- Ga3GeNi4 (R3, rhombohedral): G0W0 from r2SCAN inelastic lifetime τ of 2 eV electrons in the G0W0 approximation 9.7 fs, G0W0 electron inelastic mean free path at 2 eV 5.9 nm, G0W0 electron inelastic mean free path at 5 eV 2.58 nm, quasihole lifetime at 2 eV from one-shot GW 9.0 fs, hole λ_inel (2 eV, G₀W₀) 0.7 nm
- PtRhSr4 (C2/c, monoclinic): r2SCAN, from the Fermi surface mean plasma frequency 2.27 eV
- B6Mo5 (Cmmm, orthorhombic): r2SCAN r2SCAN Fermi-surface spread of the superconducting gap Δk, including any spin-orbit correction 58 %, intrinsic London penetration depth from r²SCAN, with any correction for spin-orbit coupling 45 nm, coherence length ξ of the defect-free superconductor from r2SCAN, with any correction for spin-orbit interaction 52 nm, electron–phonon coupling constant times mean square phonon energy (r2SCAN, including any spin–orbit correction) 941 meV², Allen–Dynes logarithmic average frequency 26.4 meV
- AcHg2O (P4/nmm), (101) surface: r2SCAN γ_surf 0.6 J/m^2
- La3Pt4Zn4 (Immm, orthorhombic): r2SCAN enthalpy of formation -1.0 eV atom⁻¹
- Sc4In2O (I4/mmm): r2SCAN light transmittance τv of a layer of thickness 10 nm under daylight illumination 34 %, negative of the ratio of the real to the imaginary part of the permittivity at 633 nm 0.11, reflectance (633 nm) 52 %, reflectance difference between polarizations at 633 nm 1 points, mean interband contribution to Im ε between 800 and 2500 nm 32.4, spectrally averaged (700–1350 nm) volume-normalised absorption of a small nanosphere in water 5.2 μm² per μm³
- BaSr2Ti2O7 (I4/mmm): r2SCAN magnetization M 0.0 μB/atom
- MgZn2S3 (Cmc21): an independent-particle absorption spectrum (r2SCAN, shifted to HSE06's gap) calculated optical absorption edge minus bandgap 0.03 eV, Δn(589 nm) 0.019, refractive index at 589 nm 2.24
- chalcopyrite zinc silicon phosphide (I-42d, tetragonal): Meep, on r2SCAN with the gap of HSE06 wire-grid polarizer extinction ratio at 193 nm 24.8 dB, WGP transmittance at 193 nm 35 %
- Bi2IrO6 (P4_2/mnm, tetragonal): r2SCAN average volume per atom 14 A^3/atom
- Ca2Ni3O8 (C2/m), (31-1) surface, no spin: r2SCAN+U γ_surf 1.1 J/m^2
- MnFe2B4 (Immm): r2SCAN+rVV10 crystal density 6.32 g cm⁻³, E_compound − E_competing phases 30 meV atom⁻¹, cohesive energy Ec 5.78 eV atom⁻¹, density of states at the Fermi level 0.26 per eV per atom
- LiO4RbZn3 (Cm, monoclinic): at 0 K, r2SCAN largest component of the clamped Pockels tensor 4.23 pm/V, maximum clamped electro-optic figure of merit n³r/ε (ε along the field) 2.29 pm/V, largest n³r at constant strain 29.0 pm/V
- cubic scandium mononitride: strained cells' levels (r2SCAN, without spin-orbit coupling) deformation potential E_def of the valence band 3.1 eV
- Sc7In3 (Immm): PBEsol enthalpy of formation -0.4 eV atom⁻¹
- Ag2MgS4Si (I-42m, tetragonal): HSE06 HSE06 minimum same-k energy spacing from the lowest conduction band to the next near the conduction band minimum (up to 5 eV) 1.26 eV
- inverse spinel nickel gallate (Imma, orthorhombic), (121) surface plane: r2SCAN+U γ_surf 1.7 J/m^2
- GeInSe3 (P-31m, trigonal): QSGW with the vertex QP energy gap at the vertex-corrected QSGW level 1.87 eV, minimum direct band gap from QSGW with vertex corrections 2.16 eV
- Al2SSe2 (Imm2, orthorhombic), temperature: 300, mass of: S, mass: 79.0: Boltzmann equation in r2SCAN, with S's mass set to 79 coherence fraction κC/(κP + κC) at room temperature from r2SCAN BTE calculations with one element's mass modified 0.59 %, 4-phonon to total scattering rate ratio τ_4ph⁻¹/τ_tot⁻¹ for heat-carrying modes with one element's mass rescaled (phonon BTE, r2SCAN, 300 K) 14.9 %, phonon MFP at 50% κL accumulation at room temperature from the r2SCAN BTE with the atomic mass of one element modified 62.9 nm, r2SCAN phonon thermal conductivity in the a direction at room temperature from Boltzmann transport theory with one element's mass artificially altered 16.13 W/(m·K), b-axis lattice thermal conductivity at room temperature (BTE, r2SCAN) with the atomic mass of one element changed 8.72 W/(m·K), κph ∥ c (300 K, phonon BTE, DFT-r2SCAN, modified mass for one element) 7.36 W/(m·K)
- B2Nb2Re (P4/mbm, tetragonal): r2SCAN calculated VBM–CBM gap 0.0 eV
- B4Co4ThY (P4/mmm, tetragonal): r2SCAN+DMFT at 600 K with a fixed double counting resistivity change with the assumed scattering rate scaled by 0.1 89 %
- ordered Zr0.5Ti0.5N (P4/mmm, tetragonal): r2SCAN phonon-limited resistivity at room temperature along the most conductive direction (r2SCAN, with any spin-orbit correction) 22.09 μΩ-cm
- Sc2Si2O7 (P-1), (010) surface: r2SCAN γ_surf 0.9 J/m^2
- ordered Ga0.75Al0.25P (I-42m, tetragonal): HSE06 κL along a at room temperature (HSE06, BTE) 58.31 W/(m·K), lattice thermal conductivity along the b axis at room temperature from the Boltzmann transport equation with HSE06 58.31 W/(m·K), κL along c at room temperature (HSE06, phonon BTE) 58.79 W/(m·K), MFP below which phonons contribute 50% of κ_lat at room temperature (HSE06, BTE) 839.8 nm, isotropic average of κl at room temperature in the absence of isotopic disorder (HSE06 Boltzmann transport calculation) 60.16 W/(m·K), four-phonon scattering fraction for heat-carrying phonons at room temperature (BTE, HSE06) 7.3 %
- AgBr6Cs2Y (Fm-3m, cubic): HSE06 calculated Eg (direct) 4.90 eV, calculated SOC-corrected band gap 4.47 eV, crystal density 4.28 g cm⁻³, E_compound − E_competing phases 5 meV atom⁻¹
- KTa3S6 (P-62m): PBEsol magnetization M 0.0 μB/atom
- NaCaBe2(BO3)2F (Cc): at 0 K, r2SCAN largest component of the clamped Pockels tensor 1.14 pm/V, highest ratio of constant-strain n³r to relative permittivity along the field 0.60 pm/V, clamped n³r along the optimal direction 4.74 pm/V
- CsF6TiV (Imma, orthorhombic): r2SCAN+U lowest zone-centre optical mode frequency 25 cm^-1
- wurtzite MgS (P63mc): r2SCAN max. principal κL (300 K, BTE, r2SCAN) 42.24 W/(m·K)
- CNTi4 (P2_1/c, monoclinic): r2SCAN ρ(300 K) for 8 nm × 8 nm wire (r2SCAN, SOC-corrected where applicable) 44.9 μΩ-cm, r2SCAN Drude scattering time τ of electrons at room temperature, including any SOC correction 13.4 fs, ρph(77 K) from Ziman's resistivity formula 2.10 μΩ-cm, r²SCAN intraband plasma frequency with spin-orbit coupling correction, if any 3.50 eV, relative increase in electron-phonon resistivity with temperature at room temperature in r²SCAN (spin-orbit correction included, if any) 0.439 % per K, resistivity anisotropy ρ_max/ρ_min (r2SCAN, with any spin-orbit correction) 1.35
- defect chalcopyrite mercury indium selenide: derived from perturbation theory for the dielectric response (r2SCAN) largest principal refractive index 2.79, mean Born effective charge Z* of indium 2.86 e
- Hf (P6/mmm), (11-20) surface: r2SCAN γ_surf 2.1 J/m^2